Computed values

* Hf2Re3Os (P63/mmc): r²SCAN formation energy -0.46 eV per atom
* normal spinel magnesium orthotitanate (No. 227): HSE energy above competing phases -1 meV/atom
* RbLi3BeO3 (P21): r²SCAN calculated band gap 5.18 eV
* AgBr4Li (No. 15): rev-vdW-DF2 magnetic moment 0.00 μB per atom
* As5KTi4 (No. 187): PET-MAD, harmonic, on a structure that the potential relaxed and DFT didn't lowest optical phonon at Γ (negative if imaginary) by a learned potential 63 cm⁻¹, highest phonon at Γ without the LO shift by a learned potential 290 cm⁻¹, lowest phonon among the waves that double the cell (negative if imaginary) by a learned potential 25 cm⁻¹, most imaginary phonon (negative, or 0 if there is none) by a learned potential 0 cm⁻¹, top of the phonon spectrum by a learned potential 290 cm⁻¹, mean phonon frequency by a learned potential 179 cm⁻¹
* Gd2Se2Te (No. 71): r2SCAN+rVV10 magnetic moment 0.00 μB per atom
* Cl12Fe3K4 (No. 87): r2SCAN+U+rVV10 volume 24.7 Å³ per atom
* BaCuGaLaO5 (No. 42): r²SCAN formation energy -2.36 eV per atom
* Mo2NbO8 (No. 8): r²SCAN magnetic moment 0.00 μB per atom
* CuLaPt (No. 194): GGA-PBEsol mean linear thermal expansion at 300 K in the full quasi-harmonic approximation by PBEsol 9.7 10⁻⁶/K, share of the other modes' expansion at 300 K that stiffening modes cancel, by PBEsol 4 %
* Fe3Li2MoO6 (No. 8): r2SCAN+U density 5.31 g/cm³
* TiNiSi-type GeMnNi: r²SCAN density 7.83 g/cm³, cohesive energy 4.24 eV/atom, states at Fermi level 0.451 per eV per atom